vdW-DF-cx gives HfAs2 (space group Pnma) a magnetic moment of 0.00 μ_B/atom.